Computed values

* low-density amorphous InGaZnO4 (5.24 g/cm³), O atom (bonded to 1 In, 1 Ga and 1 Zn; 2.89 Å from the defect) at interstitial H (charge -1; as H on metal; nearest metals In at 1.9 Å, In at 2.1 Å, Ga at 3.1 Å, Ga at 3.1 Å and Zn at 3.4 Å): LAK on r2SCAN geometries (remark: such values missed their lab check; a learned potential made the glass; usually not the lowest form at this charge) C_Q(¹⁷O) 3.93 MHz